At the r2SCAN+SOC level, the (10-10) surface of Os2B3 in P63/mmc (10.1 Å film) shows a density of states within about 0.2 eV of the Fermi level of 0.251 states/eV per atom.
According to MVS, the (101) Hf$_4$SiP surface in P4/mcc, no. 124 (8.1 Å thick film) has a density of states within about 0.2 eV of the Fermi level of 0.540 states/eV per atom.
At the DFT-PBEsol level, WCr in Pm-3m, no. 221 shows a density of states within about 0.2 eV of the Fermi level of 0.556 states/eV per atom and a mean Fermi velocity of 4.741 10⁵ m/s.
At the hybrid DFT (HSE06) level, the (010) MnRh$_6$Al$_5$ surface in Cmmm, no. 65 (18.9 Å thick film) shows a density of states within about 0.2 eV of the Fermi level of 0.170 states/eV per atom, a spin polarisation near the Fermi level of -2.60 % and a largest spin moment on one atom of 4.261 μB.
At the r2SCAN+SOC level, Hf$_2$MoPd in P4/mmm, no. 123 shows a density of states within about 0.2 eV of the Fermi level of 0.630 states/eV per atom and a mean Fermi velocity of 4.201 10⁵ m/s.
At the hybrid DFT (HSE06) level, the (110) Ti$_2$ZnAl surface in P4/mmm, no. 123 (9.9 Å thick film) shows a density of states within about 0.2 eV of the Fermi level of 0.751 states/eV per atom.
At the DFT (r2SCAN) level, V$_3$Ru$_4$Ni in I4/mmm, no. 139 shows a density of states within about 0.2 eV of the Fermi level of 0.972 states/eV per atom.
At the DFT-PBEsol level, the (110) AuAg$_4$ surface in I4/m, no. 87 (9.1 Å thick film) shows a density of states within about 0.2 eV of the Fermi level of 0.314 states/eV per atom.
According to DFT (r2SCAN), the (110) Ta$_3$Ru$_4$Al surface in P4/mmm, no. 123 (6.5 Å thick film) has a density of states within about 0.2 eV of the Fermi level of 0.680 states/eV per atom.
According to DFT-PBEsol, a (001) film of TiPtAu (about 8 Å thick (on the ordered crystal's own axes), with Zn for the outermost Au) has a density of states within about 0.2 eV of the Fermi level of 0.667 states/eV per atom.
At the DFT-PBEsol level, the (001) NbW$_6$Mo$_5$ surface in Immm, no. 71 (6.7 Å thick film) shows a density of states within about 0.2 eV of the Fermi level of 0.960 states/eV per atom.
At the hybrid DFT (HSE06) level, the (110) surface of FeRh5Ga4 in P4/mmm (8.4 Å film) shows a density of states within about 0.2 eV of the Fermi level of 0.324 states/eV per atom, a spin polarisation near the Fermi level of -5.10 % and a largest spin moment on one atom of 3.714 μB.
At the hybrid DFT (HSE06) level, the (100) surface of Co2Ge in Pnma (7.4 Å film) shows a density of states within about 0.2 eV of the Fermi level of 0.235 states/eV per atom, a spin polarisation near the Fermi level of 49.57 % and a largest spin moment on one atom of 1.972 μB.
According to DFT-PBEsol, La$_3$Rh$_2$In$_3$ in C2/m, no. 12 has a density of states within about 0.2 eV of the Fermi level of 0.563 states/eV per atom, a shear modulus (Hill average) of 32.92 GPa, a Young's modulus (Hill average) of 84.93 GPa, a Poisson's ratio (Hill average) of 0.290, a longitudinal speed of sound in a polycrystal of 3.729 km/s and a transverse speed of sound in a polycrystal of 2.029 km/s.
According to HSEsol+SOC, the (100) IrGa$_2$O$_6$ surface in Pnnm, no. 58 (9.0 Å thick film) has a density of states within about 0.2 eV of the Fermi level of 0.236 states/eV per atom.
At the DFT (r2SCAN) level, the (100) HfPt$_7$ surface in I4/mmm, no. 139 (7.9 Å thick film) shows a density of states within about 0.2 eV of the Fermi level of 0.900 states/eV per atom.
According to DFT-PBEsol, the (110) Y$_2$ZnIn surface in P4/mmm, no. 123 (7.6 Å thick film) has a density of states within about 0.2 eV of the Fermi level of 0.879 states/eV per atom.
According to hybrid DFT (HSE06), the (110) CoNi$_2$Cu$_2$Al$_5$ surface in P4mm, no. 99 (8.2 Å thick film) has a density of states within about 0.2 eV of the Fermi level of 0.255 states/eV per atom and a largest spin moment on one atom of 1.617 μB.
According to DFT (r2SCAN), the (110) surface of Sc4RhGa3 in P4/mmm (7.0 Å film) has a density of states within about 0.2 eV of the Fermi level of 0.869 states/eV per atom.
According to DFT (r2SCAN), the (110) TaSi$_2$C$_3$ surface in Cmc2$_1$, no. 36 (4.9 Å thick film) has a density of states within about 0.2 eV of the Fermi level of 0.330 states/eV per atom.
At the DFT (r2SCAN) level, the (001) Rh$_5$CuAl$_6$ surface in Immm, no. 71 (12.8 Å thick film) shows a density of states within about 0.2 eV of the Fermi level of 0.356 states/eV per atom.
According to DFT-PBEsol, MgRu$_2$Sn$_2$ in P4/mbm, no. 127 has a density of states within about 0.2 eV of the Fermi level of 0.389 states/eV per atom, a shear modulus (Hill average) of 53.56 GPa, a Young's modulus (Hill average) of 143.4 GPa, an elastic constant C11 of 194.9 GPa, an elastic constant C12 of 144.8 GPa and an elastic constant C13 of 101.0 GPa.
At the DFT-PBEsol level, the (100) V$_7$Sn surface in I4/mmm, no. 139 (4.3 Å thick film) shows a density of states within about 0.2 eV of the Fermi level of 1.138 states/eV per atom.
According to r2SCAN+D3(BJ), a free-standing 2D crystal of Nb$_2$Mo$_3$S$_7$Se$_3$ in Cm, no. 8 (thickness of 2 layers) has a density of states within about 0.2 eV of the Fermi level of 0.252 states/eV per atom.